At the DFT (r2SCAN) level, a neutral vacancy on the Ti sublattice in In3 Ir1 Rh1 Ti3 (space group #174) (periodic cell with 24 atoms) shows an average DOS within approximately ±0.4 eV of the Fermi level of 0.569 states/eV per atom.

According to MS-B86bl, a neutral H interstitial in SrRh4Ga6 (space group P-6m2) (33-atom cell) has an average DOS within approximately ±0.4 eV of the Fermi level of 0.391 states/eV per atom.

According to r2SCAN+SOC, an O-for-N substitution (site 2 of 3) in Hf5 N5 Sc1 (space group #2) (sublattice concentration 1/15) has an average DOS within approximately ±0.4 eV of the Fermi level of 0.318 states/eV per atom.

At the optB88-vdW level, an isolated sheet of Hf2 Nb1 Te6 shows an average DOS within approximately ±0.4 eV of the Fermi level of 0.511 states/eV per atom.

At the BLYP level, Co1 Ta2 (space group #140) shows an average DOS within approximately ±0.4 eV of the Fermi level of 0.923 states/eV per atom.

At the DFT (PBEsol) level, a neutral vacancy on the Bi sublattice in Bi1 Sb1 U1 (space group #129) (periodic cell with 24 atoms) shows an average DOS within approximately ±0.4 eV of the Fermi level of 2.331 states/eV per atom, a net spin magnetisation per cell of 0.002 Bohr magnetons and a maximum site-projected spin moment of 1.964 Bohr magnetons.

According to DFT (r2SCAN), a neutral vacancy on the La sublattice in Cu1 La1 Mg4 (space group #189) (periodic cell with 54 atoms) has an average DOS within approximately ±0.4 eV of the Fermi level of 0.614 states/eV per atom.

According to DFT (r2SCAN), a Bi-for-Mo substitution in F6 Mo1 Sr1 (space group #148) (sublattice concentration 1/4) (remark: doubtful: the cells may differ in a second way, such as a distortion that only some of them made, so their differences needn't come from the stated change) has an average DOS within approximately ±0.4 eV of the Fermi level of 0.252 states/eV per atom.

At the vdW-DF3-opt1 level, a Na-for-Sr substitution (13-fold site) in ordered Ba$_{2.5}$Sr$_{2.5}$Mg (space group #12) (sublattice concentration 1/15) shows an average DOS within approximately ±0.4 eV of the Fermi level of 1.437 states/eV per atom.

According to DFT (LDA), a neutral vacancy on the Ge sublattice (site 3 of 3) in C1 Ge1 Si2 (space group #25) (periodic cell with 48 atoms) has an average DOS within approximately ±0.4 eV of the Fermi level of 0.134 states/eV per atom.

According to DFT (PBEsol), a neutral vacancy on the Ag sublattice in Ag2 Cl6 Rh1 (space group #148) (periodic cell with 36 atoms) has an average DOS within approximately ±0.4 eV of the Fermi level of 0.763 states/eV per atom.

According to SCAN+rVV10, a Bi-for-Sb substitution in Ba1 La1 Sb1 (space group #139) (sublattice concentration 1/10) has an average DOS within approximately ±0.4 eV of the Fermi level of 1.047 states/eV per atom.